Calculated properties

At the HSE06 level, the complex formed by a substitutional Zn impurity and interstitial H (Zn_{Si}–H_{i}) in diamond cubic Si (charge 0, spin 1/2, about C1 symmetry, nucleus: Si with 4 Si at 2.36 to 2.37 Å, 3.76 Å from the atom with the most spin) (remark: probably depends on the cell's size; the isotropic part lacks core polarization) shows an isotropic ²⁹Si hyperfine coupling a of -9.74 MHz and an axial ²⁹Si hyperfine coupling b (A∥ = a + 2b) of -4.60 MHz.
According to optB88-vdW//rev-vdW-DF2, F transfer from adsorbed MoF4 to the Mo/Si-terminated tetragonal MoSi2(110) surface to give MoF3* and F* (remark: the same calculation in rev-vdW-DF2 missed its lab check) has an activation barrier from the adsorbed reactant of 0.83 eV.
According to r2SCAN, an O atom (bonded to 2 In and 2 Ga; 3.76 Å from the defect) at an O vacancy (charge +2; the missing O was bonded to 2 In, 1 Ga and 1 Zn; nearest metals Zn at 2.2 Å, In at 2.5 Å, In at 2.6 Å, Ga at 3.0 Å and Ga at 3.3 Å) in amorphous InGaZnO4 of low density (5.53 g/cm³) (remark: not checked against measurements; a learned potential made the glass; includes a lasting rearrangement of the glass; without the cell's charged background, about 0.2 eV higher per unit of positive charge; with the core hole its sign may differ) has an initial-state O 1s binding-energy shift (relative to its element's mean in the defect-free film) of 0.01 eV and an initial-state O 1s binding-energy shift (relative to the same atom without the defect) of -0.06 eV.
According to r2SCAN, an O atom (bonded to 2 Ga and 1 Zn; 2.99 Å from the defect) at an O vacancy holding one H (charge +1; as H on metal; the missing O was bonded to 1 Ga and 3 Zn; nearest metals Ga at 1.7 Å, Zn at 2.1 Å, Zn at 2.1 Å, Zn at 2.3 Å and Ga at 3.0 Å) in a-In–Ga–Zn–O with cation ratio In:Ga:Zn = 1:3:2 (remark: not checked against measurements; a learned potential made the glass; without the cell's charged background, about 0.2 eV higher per unit of positive charge; with the core hole its sign may differ) has an initial-state O 1s binding-energy shift (relative to its element's mean in the defect-free film) of -0.23 eV and an initial-state O 1s binding-energy shift (relative to the same atom without the defect) of 0.19 eV.
At the HSE06 level, the complex formed by an Al dopant on a Si site and an As dopant on a Si site (Al_{Si}–As_{Si}) in α-quartz SiO2 in #154 (charge -1, spin 1/2, about C1 symmetry, nucleus: O with 1 Si at 1.61 Å and 1 As at 1.85 Å, 1.85 Å from the atom with the most spin) (remark: this charge is never the stable one) shows a principal ¹⁷O hyperfine value (smallest in size) of -101 MHz, a principal ¹⁷O hyperfine value (middle in size) of -101 MHz, a principal ¹⁷O hyperfine value (largest in size) of -212 MHz and a core-polarization part of the isotropic ¹⁷O hyperfine coupling of 28.9 MHz.
At the r2SCAN + Boltzmann transport with a constant mean free path level, the Li-Ag-Al compound Li2AgAl in #216 (DFT-r2SCAN optimised crystal structure) (remark: this method missed its lab check) shows an ordinary weak-field Hall coefficient at 295 K (negative if electron-like) of 0.615 ×10⁻¹⁰ m³/C.
According to vdW-DF2, N2H4 adsorbed on TiN(111), with a full layer of O in the places of the next N, and H on one O in three (coverage 1.08 per nm², reacted: N2H5 (with H from the surface, unbound)) (remark: not checked against measurements; an idealized termination; other products may be lower) has a reactive adsorption energy from the gas (negative if exothermic) of -0.72 eV.
According to rev-vdW-DF2, SnS2 on H-MoTe2 (antiparallel heterobilayer, AbA BaC stacking) (stacking sequence read from the bottom up, capital letters denote anions, lattice-matched by strain) (remark: not checked against measurements; rough, as the gap is nearly or fully closed) has a theoretical band gap of 0.08 eV.
At the rev-vdW-DF2 level, Ir(PF3)(ads) on IrSi(011) (b < a < c setting) with outermost Si layer (remark: this method missed its lab check) shows a formation energy (against Ir(s), HF(g), PH3(g) and H2(g)) of -2.41 eV.
At the HSE06 on r2SCAN+rVV10 geometries level, Hf-doped zinc-blende AlN (12.5% of cation sites) with 4.17% compensating cation vacancies (no applied stress, one SQS realization with cell contents Al40Hf6N48) (remark: this method missed its lab check) shows a theoretical band gap (counting any defect levels) of 2.86 eV.
At the HISS level, the F_O defect in a-In-Ga-Zn-O with a cation ratio of In:Ga:Zn = 4:1:1 (O site originally coordinated by four In atoms at 2.12, 2.15, 2.17 and 2.20 Å) (remark: a learned potential made the glass; not checked against measurements; one site in one model) shows a reaction energy of filling the O vacancy (negative if favourable) (from ½F2, charge 0 when empty and +1 when filled, Fermi level at the conduction band minimum) of -4.87 eV and a reaction energy of filling the O vacancy (negative if favourable) (from ½F2, charge +2 when empty and +1 when filled, Fermi level at the conduction band minimum) of -3.85 eV.
According to r2SCAN+rVV10, polar orthorhombic (Pca2_1) Hf0.5Zr0.5O2, Gd on 6.25% of cation sites, Ti on 3.12% of cation sites, compensating O vacancies on 1.56% of O sites (zero pressure, single Zr15Hf14Gd2TiO63 SQS realization, uniform (no nucleation or domain walls) switching via Pbcm with through-plane O displacement past the cations) (remark: 4f levels left out) has a volume per cation site (at the transition state) of 33.33 Å³ and a theoretical band gap (at the transition state) of 3.21 eV.